First-principles data

Ca4MnF10 (R-3m)
functional: r²SCAN+U
rms thermal displacement of Ca atoms parallel to c at 298 K: 0.080 Å
rms thermal displacement of Ca atoms normal to the c axis at 298 K: 0.078 Å
rms thermal displacement of Mn atoms parallel to c at 298 K: 0.083 Å
rms thermal displacement of Mn atoms normal to the c axis at 298 K: 0.104 Å
rms thermal displacement of F atoms parallel to c at 298 K: 0.098 Å
rms thermal displacement of F atoms normal to the c axis at 298 K: 0.104 Å

MgBeSi2P4 (I-4)
functional: r²SCAN
rms thermal displacement of P atoms parallel to c at 298 K: 0.080 Å
rms thermal displacement of P atoms normal to the c axis at 298 K: 0.080 Å

Rb2CuTaS4 (Fddd)
functional: r²SCAN+rVV10
rms displacement of Ta along the a axis at 298 K: 0.088 Å
u_rms(Ta) along b at 298 K: 0.115 Å
rms thermal displacement of Ta atoms parallel to c at 298 K: 0.120 Å
rms displacement of S along the a axis at 298 K: 0.118 Å
u_rms(S) along b at 298 K: 0.149 Å
rms thermal displacement of S atoms parallel to c at 298 K: 0.149 Å

Cu2OCl2 (Fddd)
functional: r²SCAN
rms displacement of Cl along the a axis at 298 K: 0.170 Å
u_rms(Cl) along b at 298 K: 0.147 Å
rms thermal displacement of Cl atoms parallel to c at 298 K: 0.110 Å

Tl5Se2I (I4/mcm)
functional: r²SCAN+rVV10
rms thermal displacement of Tl atoms parallel to c at 298 K: 0.170 Å
rms thermal displacement of Tl atoms normal to the c axis at 298 K: 0.173 Å
rms thermal displacement of Se atoms parallel to c at 298 K: 0.186 Å
rms thermal displacement of Se atoms normal to the c axis at 298 K: 0.138 Å
rms thermal displacement of I atoms parallel to c at 298 K: 0.149 Å
rms thermal displacement of I atoms normal to the c axis at 298 K: 0.167 Å

Sr5N2Se2 (C2/m)
functional: r²SCAN+rVV10
rms displacement of Sr along the a axis at 298 K: 0.104 Å
u_rms(Sr) along b at 298 K: 0.103 Å
rms thermal displacement of Sr atoms parallel to c at 298 K: 0.115 Å
rms displacement of N along the a axis at 298 K: 0.113 Å
u_rms(N) along b at 298 K: 0.099 Å
rms thermal displacement of N atoms parallel to c at 298 K: 0.110 Å

Y6MnSn2S14 (P3)
functional: r²SCAN
rms thermal displacement of S atoms parallel to c at 298 K: 0.097 Å
rms thermal displacement of S atoms normal to the c axis at 298 K: 0.096 Å

BaGaF5 (P2_12_12_1)
functional: r²SCAN
rms displacement of Ba along the a axis at 298 K: 0.104 Å
u_rms(Ba) along b at 298 K: 0.098 Å
rms thermal displacement of Ba atoms parallel to c at 298 K: 0.092 Å
rms displacement of Ga along the a axis at 298 K: 0.090 Å
u_rms(Ga) along b at 298 K: 0.087 Å
rms thermal displacement of Ga atoms parallel to c at 298 K: 0.080 Å

HfAu2 (I4/mmm)
functional: r²SCAN
rms thermal displacement of Hf atoms parallel to c at 298 K: 0.064 Å
rms thermal displacement of Hf atoms normal to the c axis at 298 K: 0.093 Å
rms thermal displacement of Au atoms parallel to c at 298 K: 0.070 Å
rms thermal displacement of Au atoms normal to the c axis at 298 K: 0.103 Å

Cu2Mg11O13 (C2/m)
functional: r²SCAN
rms displacement of O along the a axis at 298 K: 0.066 Å
u_rms(O) along b at 298 K: 0.065 Å
rms thermal displacement of O atoms parallel to c at 298 K: 0.067 Å

CaMgAg (Pnma)
functional: r²SCAN
rms displacement of Ca along the a axis at 298 K: 0.117 Å
u_rms(Ca) along b at 298 K: 0.120 Å
rms thermal displacement of Ca atoms parallel to c at 298 K: 0.118 Å
rms displacement of Mg along the a axis at 298 K: 0.122 Å
u_rms(Mg) along b at 298 K: 0.122 Å
rms thermal displacement of Mg atoms parallel to c at 298 K: 0.117 Å

TbMn2Si2 (I4/mmm)
functional: r²SCAN
rms thermal displacement of Tb atoms parallel to c at 298 K: 0.076 Å
rms thermal displacement of Tb atoms normal to the c axis at 298 K: 0.068 Å
rms thermal displacement of Mn atoms parallel to c at 298 K: 0.069 Å
rms thermal displacement of Mn atoms normal to the c axis at 298 K: 0.074 Å
rms thermal displacement of Si atoms parallel to c at 298 K: 0.072 Å
rms thermal displacement of Si atoms normal to the c axis at 298 K: 0.075 Å

CaMn3Cl8 (R-3m)
functional: r²SCAN+U+rVV10
rms thermal displacement of Ca atoms parallel to c at 298 K: 0.214 Å
rms thermal displacement of Ca atoms normal to the c axis at 298 K: 0.111 Å
rms thermal displacement of Mn atoms parallel to c at 298 K: 0.166 Å
rms thermal displacement of Mn atoms normal to the c axis at 298 K: 0.116 Å
rms thermal displacement of Cl atoms parallel to c at 298 K: 0.140 Å
rms thermal displacement of Cl atoms normal to the c axis at 298 K: 0.131 Å

six-layer hexagonal barium ruthenate
functional: r²SCAN
rms thermal displacement of Ba atoms parallel to c at 298 K: 0.087 Å
rms thermal displacement of Ba atoms normal to the c axis at 298 K: 0.079 Å
rms thermal displacement of Ru atoms parallel to c at 298 K: 0.056 Å
rms thermal displacement of Ru atoms normal to the c axis at 298 K: 0.056 Å
rms thermal displacement of O atoms parallel to c at 298 K: 0.099 Å
rms thermal displacement of O atoms normal to the c axis at 298 K: 0.096 Å

SrCa4Se5 (C2/m)
functional: r²SCAN+rVV10
rms displacement of Sr along the a axis at 298 K: 0.091 Å
u_rms(Sr) along b at 298 K: 0.089 Å
rms thermal displacement of Sr atoms parallel to c at 298 K: 0.091 Å
rms displacement of Ca along the a axis at 298 K: 0.095 Å
u_rms(Ca) along b at 298 K: 0.095 Å
rms thermal displacement of Ca atoms parallel to c at 298 K: 0.096 Å

CuAu-I GaAlAs2
functional: r²SCAN
rms thermal displacement of Ga atoms parallel to c at 298 K: 0.092 Å
rms thermal displacement of Ga atoms normal to the c axis at 298 K: 0.091 Å
rms thermal displacement of Al atoms parallel to c at 298 K: 0.089 Å
rms thermal displacement of Al atoms normal to the c axis at 298 K: 0.091 Å
rms thermal displacement of As atoms parallel to c at 298 K: 0.084 Å
rms thermal displacement of As atoms normal to the c axis at 298 K: 0.085 Å